Computed values

According to HSE06 ΔSCF on r2SCAN+rVV10 geometries, a surface Y atom (bonded to 5 O, and to O of the adsorbate; 1.4 Å below the adsorbate-free surface's top heavy atom; one of 3 alike) beside reacted HCOOH (split into CHO2 (on Y) and H (on O)) on fluorinated bixbyite Y2O3(111) at a bridging F coverage of 3.1 nm⁻² (coverage = 0.52/nm2) (remark: its lab check passed, but had no case like this; its calibration, in a metal, may not carry over; other products may be lower; less sure for a transition metal in a compound) has an Y 3d5/2 binding energy (referenced to the vacuum level of the adsorbate-free surface, calibrated to one measured line) of 161.64 eV.